compound	space group	method	remark	result
LiLuRuH6	F-43m	r²SCAN+D3(BJ)-ATM	-	volume 8 Å³/atom
Ba3La	P4/mmm	PBEsol	doubtful	density of states within about 0.2 eV of the Fermi level 1.232 states/eV per atom; Drude plasma energy (mean over directions) 2.778 eV; Drude plasma energy (in the basal plane) 2.813 eV